First-principles data

- Na₂AuSn in F-43m, no. 216, neutral Au-on-Na antisite (AuNa) (next to 4 Na and 4 Sn), supercell of 32 atoms: PBEsol electronic density of states near the Fermi level (within about 0.4 eV) 0.313 states/eV per atom
- ordered Zn₀.₇₅Cd₀.₂₅Te in P6₃mc, no. 186: bond-order (force field) average volume per atom 29.0 Å3/atom
- AlS, Ge incorporated on the Al sublattice (GeAl) in a sheet, substitution level 1/18: r2SCAN (remark: doubtful) total spin moment per cell 0.500 Bohr magnetons, largest local spin magnetic moment μ_spin 0.017 Bohr magnetons
- Li₂Na₅AgO₄ in C2/m, no. 12: HSE06@PBE calculated band gap 2.42 eV
- Ga₃AlN₂P₂ in Cm, no. 8, (010) facet, 8.8 Å thin film: PBEsol γ_surf 0.88 J m⁻²
- TaW, (100) film, film thickness ~11 Å: PBE electron work function 4.05 eV
- HfPdNi₂Ge₂ in P4mm, no. 99, neutral Ni-on-Hf antisite (NiHf), supercell of 24 atoms: PBEsol mean outward displacement of first-shell atoms from the defect site -0.066 angstrom, maximum host-atom displacement Δr_max 0.191 angstrom
- HfSnS4 in P21, (100) surface, 18.6 Å film: r2SCAN ionisation energy 6.72 eV